Simulation summary

MoN (molybdenum mononitride) (space group P6₃/mmc), manganese-on-molybdenum substitution (site 2 of 2), substituted fraction x = 1/16 by DFT-PBE -> N(E) within ~0.4 eV of E_F 0.440 states/eV per atom, spin polarisation near the Fermi level 2.44 %, cell spin magnetic moment 2.741 μB, maximum site-projected spin moment 3.037 μB